Simulation summary

MgHfNb6O11 (P2_1/m) by r2SCAN0 -> formation energy per atom -2.75 eV atom⁻¹
KGaSe2 (C2/c) by HSE -> computed minimum direct band gap 2.96 eV, computed band gap with SOC 2.91 eV